DFT results

NbSe<sub>2</sub>Cl<sub>2</sub> in P-1, two-dimensional crystal, 2L
functional: HSE12
ionization energy: 6.04 eV

Na<sub>2</sub>TlNbO<sub>4</sub> (sodium thallium niobium oxide) in I-42m, (100) slab, 11.8 Å thick film
functional: r2SCAN
ionization energy: 6.43 eV

YScIn<sub>2</sub>N<sub>4</sub> (yttrium scandium indium nitride) in I-4m2, (100) slab, 7.1 Å thick film
functional: r2SCAN
ionization energy: 3.99 eV

Hf<sub>2</sub>S<sub>3</sub>Se in Pm, two-dimensional crystal, 1 ML
functional: LDA
ionization energy: 6.17 eV

Rb2LiRhBr6 in P-3m1, (11-20) surface, 7.3 Å film
functional: HISS
ionization energy: 7.40 eV

HfSeHBr in R3m, two-dimensional crystal, 3L
functional: LDA
remark: doubtful
ionization energy: 6.28 eV

CsBiSTe(11-20) surface in R3m, 6.5 Å thick film
functional: PBEsol
ionization energy: 4.70 eV

barium pyroselenite (BaSe<sub>2</sub>O<sub>5</sub>) in C2/c, two-dimensional crystal, 1 ML
functional: TASK
ionization energy: 6.50 eV

RhPCl2, Te substituting for P in a sheet, 1 in 9
functional: HSE06
remark: doubtful
ionization energy: 6.17 eV

double perovskite La<sub>2</sub>MnNiO<sub>6</sub>(010) surface in P2<sub>1</sub>/c, 8.1 Å thick film
functional: r²SCAN+rVV10
ionization energy: 5.44 eV

MnSn<sub>4</sub>Te<sub>5</sub> (manganese tin telluride) in I4, (110) slab, 20.7 Å thick film
functional: r²SCAN+rVV10
remark: not the ground state
ionization energy: 4.34 eV

ZnGeN2 in I-42d, (110) surface, 6.4 Å film
functional: HSEsol
ionization energy: 6.57 eV